Simulation summary

Compound  Symmetry  Case  Method  Remark  Result
ZnSnO2  No. 107  -  GGA-PBEsol  -  density ρ 5.630 g/cm^3; nearest-neighbor distance averaged over all atoms 2.091 angstrom; lattice parameter a 3.792 angstrom; unit-cell parameter c 8.866 angstrom; average distance from the Zn site to its 4 nearest neighbors 2.076 angstrom
CuTaO3  Cmcm  -  GGA-PBE  doubtful  hole effective mass (harmonic mean over directions) 1.533 m₀
MoReS4  -  two-dimensional (2D) nanosheet  GGA-PBEsol  -  electron work function 4.52 eV
Fe2Pt3Ni3  No. 65  -  MACE-MPA-0 (machine-learned potential)  -  atomic volume 13.2 Å3/atom